First-principles data

When rhombohedral MnCa2I6 [#148] is calculated with r²SCAN+rVV10 (remark: doubtful), the effective mass of electrons is 2.62 m₀.

We ran mBEEF on rhombohedral Bi2Mg2SrO8 [#148] and found that its effective mass of electrons is 0.38 m₀.

When K3TeO3F3 [R3] (+1.5% biaxial strain in the (0001) plane) is calculated with HSE06, the effective mass of electrons is 0.68 m₀.

When triclinic ordered BeSn0.5Ge0.5P0.5As1.5 [#1] (at 1.5 GPa) is calculated with r2SCAN, the effective mass of electrons is 0.32 m₀.

We ran rVV10 on triclinic C14H16Cl2N2O6 [#2] (at 8 GPa) (remark: doubtful) and found that its effective mass of electrons is 5.26 m₀.

We ran PBEsol on monoclinic CdSbO2Cl [#12] and found that its effective mass of electrons is 0.59 m₀.

When orthorhombic CrSCl [#59] (under biaxial strain of +1% in the (001) plane) is calculated with rev-vdW-DF2 (remark: doubtful: the gap is so narrow that the bands may be inverted), the effective mass of electrons is 0.37 m₀.

We ran r2SCAN on rhombohedral CeNF [#166] (sheared by +5.4% between the [1-100] and [0001] axes) (remark: doubtful) and found that its effective mass of electrons is 6.61 m₀.

When alpha-cristobalite SiO2 is calculated with vdW-DF-cx, the effective mass of electrons is 0.57 m₀. As measured, SiO2 (amorphous) has an electron mass of 0.5 m_e (film, tunnelling effective mass, thermally grown thin oxide, Fowler-Nordheim tunnelling).

When NaBaHfNbO6 [F-43m] is calculated with mBJ (remark: doubtful), the effective mass of electrons is 0.69 m₀.

We ran HSE06+D3(BJ) on orthorhombic CCl2F3I [#64] (remark: doubtful) and found that its effective mass of electrons is 3.31 m₀.

When rhombohedral ordered Mg0.5Zn0.5Bi2Se4 [#160] is calculated with r2SCAN, the effective mass of electrons is 0.29 m₀.

When monoclinic C12H8AgN5O3 [#5] (at 4.5 GPa) is calculated with rVV10, the effective mass of electrons is 1.87 m₀.

When Sr4Sn3O10 [I4/mmm] (+1.6% biaxial strain in the (100) plane) is calculated with PBEsol, the effective mass of electrons is 0.28 m₀.

We ran PBEsol on rhombohedral AlCdPS [#160] and found that its effective mass of electrons is 0.17 m₀.

We ran N12 on monoclinic CaSr2B2Se6 [#12] (lattice fixed to that of Ba2CaB2Se6) and found that its effective mass of electrons is 0.97 m₀.

We ran mBJ on monoclinic AlGa2P3 [#8] (under biaxial strain of -1% in the (010) plane) (remark: doubtful) and found that its effective mass of electrons is 0.36 m₀.

When monoclinic PdSeBr [#12] is calculated with HLE16, the effective mass of electrons is 0.64 m₀.

When monoclinic C7H3IN4 [#4] (at 4.5 GPa) is calculated with HSE06+D3(BJ) (remark: doubtful), the effective mass of electrons is 2.47 m₀.

When monoclinic C3F3BrN2S3 [#11] is calculated with HSE06+D3(BJ), the effective mass of electrons is 3.45 m₀.

When Hg3ZnS3Te [Pm] is calculated with mBJ, the effective mass of electrons is 0.11 m₀.

When ZnSiO3 [R32] is calculated with PBEsol+D3, the effective mass of electrons is 0.32 m₀.

When monoclinic GeF4 [#15] is calculated with rev-vdW-DF2, the effective mass of electrons is 0.75 m₀.

We ran HSE06 on monoclinic Bi4CsTe6 [#12] and found that its effective mass of electrons is 0.24 m₀.

When tetragonal ordered MgTiIrIn0.5Al0.5 [#115] (under biaxial strain of -0.5% in the (001) plane) is calculated with PBEsol (remark: doubtful), the effective mass of electrons is 2.33 m₀.

We ran LDA on triclinic C3H6N8 [#2] (at 1 GPa) (remark: doubtful) and found that its effective mass of electrons is 4.39 m₀.

When orthorhombic NiNa2O2 [#71] is calculated with mBJ, the effective mass of electrons is 2.09 m₀.

When monoclinic C4OS5 [#7] (at 8 GPa) is calculated with LDA, the effective mass of electrons is 1.27 m₀.

We ran rVV10 on orthorhombic C2H6Cl5SeTa [#36] (at 1 GPa) (remark: doubtful) and found that its effective mass of electrons is 3.72 m₀.

When Zr3HfO8 [Pmm2] (+3% shear strain between [100] and [010]) is calculated with PBEsol, the effective mass of electrons is 0.77 m₀.

When Cu2ZnCdGa2S6 [P1] is calculated with HSE06, the effective mass of electrons is 0.19 m₀.

When trigonal Al2LaScO6 [#164] is calculated with PBEsol, the effective mass of electrons is 0.41 m₀.